When Ga3BP4 (P-43m, cubic) is calculated with LDA (remark: doubtful: it includes the strain energy of another functional's geometry), the alloy formation enthalpy from the F-43m parent compounds GaP and BP is 132.0 meV atom⁻¹.

When GaB3P4 (P-43m, cubic) is calculated with LDA (remark: doubtful: it includes the strain energy of another functional's geometry), the alloy formation enthalpy from the F-43m parent compounds GaP and BP is 204.5 meV atom⁻¹.